Calculated properties

A Ta-for-Y substitution in orthorhombic AlO3Y (1 in 8) was studied in optB88-vdW, where its net spin moment of the cell equals 2 μB and its largest spin moment on one atom equals 1.439 μB. Within PBEsol, a P-for-S substitution (next to 1 Cr and 2 In) in a sheet of CrInS3 (1 in 12) is found to have a net spin moment of the cell of 11 μB and a largest spin moment on one atom of 2.705 μB.